{"compound": "Zr2CoGa", "space_group": "P21/m", "method": "PBEsol", "density of states N(E) averaged over approximately EF ± 0.4 eV [states/eV per atom]": 0.860}
{"compound": "AsHfPZr", "space_group": "R3m, No. 160", "system": "neutral missing Zr atom (v_Zr), 28-atom cell", "method": "PBEsol", "density of states N(E) averaged over approximately EF ± 0.4 eV [states/eV per atom]": 0.339}
{"compound": "half-Heusler GaLiSi(110) surface", "system": "4.1 Å film", "method": "HISS", "IP [eV]": 3.68}
{"compound": "wolframite-type magnesium wolframate", "space_group": "P2/c, No. 13", "system": "substitutional Na impurity at the Mg site (Na_Mg), 1 in 4", "method": "vdW-DF2", "net spin magnetisation per cell [μB]": 1, "maximum local spin moment [μB]": 0.305}
{"compound": "RhIn2 intermetallic", "space_group": "I4/mcm, No. 140", "method": "MACE-MPA-0 (machine-learned potential)", "polycrystalline shear modulus in the Voigt-Reuss-Hill approximation [GPa]": 40.29, "E_VRH [GPa]": 101.9, "elastic tensor component C11 [GPa]": 117.3, "elastic tensor component C12 [GPa]": 69.67, "elastic tensor component C13 [GPa]": 35.16, "elastic tensor component C33 [GPa]": 134.3}
{"compound": "Sc3Se2Si(010) surface", "space_group": "C2/c, No. 15", "system": "5.7 Å film", "method": "HSE06", "remark": "doubtful: it includes the strain energy of another functional's geometry", "E_surf [J m⁻²]": 1.60}
{"compound": "Ti5V7 intermetallic", "space_group": "P-3m1, No. 164", "method": "PET-OMat-S (machine-learned potential)", "lowest zone-center optical phonon frequency (negative if imaginary) [1/cm]": 43.74}
{"compound": "palmierite-type Ba3Nb2O8", "system": "substitutional Sc impurity at the Nb site (Sc_Nb), 1 in 4", "method": "r2SCAN+rVV10", "calculated width of the largest electronic gap close to EF [eV]": 4.200, "calculated energy gap between occupied and unoccupied states [eV]": 0.423}